Computed values

compound, symmetry, method, result
Ir1 Mg1 Pd1 Zn1, F-43m, r2SCAN, 5d-projected electron count per Ir site in the occupied bands 8.7; mean energy of the filled iridium 5d states measured from the Fermi level -1.99 eV; 4d-projected electron count per Pd site in the occupied bands 9.5; mean energy of the filled palladium 4d states measured from the Fermi level -3.11 eV; 3d-projected electron count per Zn site in the occupied bands 10; mean energy of the filled zinc 3d states measured from the Fermi level -6.85 eV
Ag3 Mg6 Sr2, P-62m, r2SCAN, 4d-projected electron count per Ag site in the occupied bands 9.9; mean energy of the filled silver 4d states measured from the Fermi level -5.19 eV
Au1 Ga2 La1 Zn1, I-4m2, r2SCAN, 3d-projected electron count per Zn site in the occupied bands 9.9; mean energy of the filled zinc 3d states measured from the Fermi level -7.40 eV; 4s-projected electron count per Ga site in the occupied bands 1.2; mean energy of the filled gallium 4s states measured from the Fermi level -6.66 eV; 4p-projected electron count per Ga site in the occupied bands 2.6; mean energy of the filled gallium 4p states measured from the Fermi level -2.71 eV
Cu2ZnSnS4, Pmn21, r2SCAN, 5p-projected electron count per Sn site in the occupied bands 2.0; 3p-projected electron count per S site in the occupied bands 4.9; occupied S 3p band center relative to the valence band maximum -4.21 eV
CmCd3P3, P6_3/mmc, r2SCAN, per-atom curium 6d orbital population (occupied states) 2.1; per-atom curium 5f orbital population (occupied states) 7.2; center of gravity of occupied Cm 5f states relative to the valence band edge E_v -3.69 eV; 4d-projected electron count per Cd site in the occupied bands 10; occupied Cd 4d band center relative to the valence band maximum -9.02 eV; 3p-projected electron count per P site in the occupied bands 4.4
norbergite-type Fe3BO6, -, r²SCAN+U, 3d-projected electron count per Fe site in the occupied bands 5.7; occupied Fe 3d band center relative to the valence band maximum -5.75 eV; 2p-projected electron count per B site in the occupied bands 0.9; occupied B 2p band center relative to the valence band maximum -5.82 eV; 2p-projected electron count per O site in the occupied bands 5.1; occupied O 2p band center relative to the valence band maximum -3.48 eV
Ca1 Cu3 Ga2 O12 Ru2, Pn-3, r²SCAN+U, 3d-projected electron count per Cu site in the occupied bands 9.2; occupied Cu 3d band center relative to the valence band maximum -3.81 eV; 4s-projected electron count per Ga site in the occupied bands 0.5; occupied Ga 4s band center relative to the valence band maximum -7.23 eV; 4p-projected electron count per Ga site in the occupied bands 0.7; occupied Ga 4p band center relative to the valence band maximum -5.28 eV
Ag1 Sc1 Te2, R-3m, r²SCAN+rVV10, 4d-projected electron count per Ag site in the occupied bands 9.9; occupied Ag 4d band center relative to the valence band maximum -4.15 eV; 3d-projected electron count per Sc site in the occupied bands 1.7; occupied Sc 3d band center relative to the valence band maximum -2.65 eV; 5s-projected electron count per Te site in the occupied bands 1.8; occupied Te 5s band center relative to the valence band maximum -11.33 eV
Hf1 Na3 O8 Sc3, R-3m, r2SCAN, 3d-projected electron count per Sc site in the occupied bands 1.2; occupied Sc 3d band center relative to the valence band maximum -2.09 eV; 5d-projected electron count per Hf site in the occupied bands 1.8; occupied Hf 5d band center relative to the valence band maximum -2.69 eV; 2p-projected electron count per O site in the occupied bands 5.0; occupied O 2p band center relative to the valence band maximum -1.59 eV
C6H4N4S, Pbcn, r²SCAN+rVV10, 2p-projected electron count per C site in the occupied bands 2.4; occupied C 2p band center relative to the valence band maximum -6.21 eV; 1s-projected electron count per H site in the occupied bands 0.4; occupied H 1s band center relative to the valence band maximum -8.81 eV; 2p-projected electron count per N site in the occupied bands 3.7; occupied N 2p band center relative to the valence band maximum -5.57 eV
O4 Rh1 Sb1, Cmmm, r2SCAN, 2p-projected electron count per O site in the occupied bands 5.0; mean energy of the filled oxygen 2p states measured from the Fermi level -4.96 eV
Tutton salt Tl2Cu(SO4)2·6H2O, -, r²SCAN+U, 6s-projected electron count per Tl site in the occupied bands 2.0; occupied Tl 6s band center relative to the valence band maximum -2.24 eV; 6p-projected electron count per Tl site in the occupied bands 0.4; occupied Tl 6p band center relative to the valence band maximum -2.95 eV; 3d-projected electron count per Cu site in the occupied bands 9.2; occupied Cu 3d band center relative to the valence band maximum -3.06 eV
Ga1 O3 Sc1, R-3, r2SCAN, 2p-projected electron count per O site in the occupied bands 5.0; occupied O 2p band center relative to the valence band maximum -1.82 eV
Ca2 Pt1 Zn2, C2/m, r2SCAN, 5d-projected electron count per Pt site in the occupied bands 9.5; mean energy of the filled platinum 5d states measured from the Fermi level -3.23 eV; 3d-projected electron count per Zn site in the occupied bands 10; mean energy of the filled zinc 3d states measured from the Fermi level -7.39 eV
Fe5 K17 O16, Cm, r²SCAN+U, 3p-projected electron count per K site in the occupied bands 5.9; occupied K 3p band center relative to the valence band maximum -13.41 eV; 3d-projected electron count per Fe site in the occupied bands 5.8; occupied Fe 3d band center relative to the valence band maximum -4.82 eV; 2p-projected electron count per O site in the occupied bands 5.3; occupied O 2p band center relative to the valence band maximum -1.80 eV
BaRhPdIn2, P4/nmm, r2SCAN, 5p-projected electron count per Ba site in the occupied bands 5.9; mean energy of the filled barium 5p states measured from the Fermi level -13.56 eV; 4d-projected electron count per Rh site in the occupied bands 8.6; mean energy of the filled rhodium 4d states measured from the Fermi level -1.87 eV; 4d-projected electron count per Pd site in the occupied bands 9.4; mean energy of the filled palladium 4d states measured from the Fermi level -2.90 eV
Ag9 Bi2 Ca1, R-3m, r2SCAN, 4d-projected electron count per Ag site in the occupied bands 9.9; mean energy of the filled silver 4d states measured from the Fermi level -4.80 eV; 6s-projected electron count per Bi site in the occupied bands 2.0; mean energy of the filled bismuth 6s states measured from the Fermi level -10.85 eV; 6p-projected electron count per Bi site in the occupied bands 3.6; mean energy of the filled bismuth 6p states measured from the Fermi level -2.72 eV
Ir1 Ni1 Sc1 Y1, F-43m, r2SCAN, 4d-projected electron count per Y site in the occupied bands 2.3; mean energy of the filled yttrium 4d states measured from the Fermi level -2.82 eV; 3d-projected electron count per Sc site in the occupied bands 1.8; mean energy of the filled scandium 3d states measured from the Fermi level -2.46 eV; 3d-projected electron count per Ni site in the occupied bands 8.9; mean energy of the filled nickel 3d states measured from the Fermi level -1.76 eV
C15H15F3N2O2S, P-1, r²SCAN+rVV10, 2p-projected electron count per N site in the occupied bands 3.6; occupied N 2p band center relative to the valence band maximum -5.92 eV; 3p-projected electron count per S site in the occupied bands 4.4; occupied S 3p band center relative to the valence band maximum -1.22 eV; 2p-projected electron count per F site in the occupied bands 5.1; occupied F 2p band center relative to the valence band maximum -6.35 eV
S2 Te1 Ti2, P2_1/m, r2SCAN, 3p-projected electron count per S site in the occupied bands 4.6; mean energy of the filled sulfur 3p states measured from the Fermi level -4.04 eV
Lu6 O12 Se1, R-3, r2SCAN, 2p-projected electron count per O site in the occupied bands 4.9; occupied O 2p band center relative to the valence band maximum -2.45 eV
USn2Se4, Pbam, r²SCAN+rVV10, 6d-projected electron count per U site in the occupied bands 2.3; 5f-projected electron count per U site in the occupied bands 2.9; occupied U 5f band center relative to the valence band maximum -0.84 eV; 5s-projected electron count per Sn site in the occupied bands 1.8; occupied Sn 5s band center relative to the valence band maximum -5.91 eV; 5p-projected electron count per Sn site in the occupied bands 1.7
Mn1 Te6 Ti3, R-3, r2SCAN, 5p-projected electron count per Te site in the occupied bands 4.5; mean energy of the filled tellurium 5p states measured from the Fermi level -3.12 eV
Bi2 Ru2 Y7, Imm2, r2SCAN, 6p-projected electron count per Bi site in the occupied bands 3.8; mean energy of the filled bismuth 6p states measured from the Fermi level -2.45 eV